Calculated properties

Compound	Symmetry	Case	Method	Remark	¹⁴N nuclear quadrupole coupling constant [MHz]	Spin-up minus spin-down electron count in the atom's Voronoi cell [electrons]
β-silicon nitride	P6$_{3}$/m	antisite Si on the N sublattice (Si$_{N}$), charge 0, spin 1/2, on the N site with 3 Si at a mean 1.73 Å, about C3h symmetry, nucleus: N with 3 Si at 1.71 to 1.74 Å, 3.04 Å from the atom with the most spin, mean of 6 alike	r2SCAN on HSE06 geometries	this charge is never the stable one	-2.07	0.016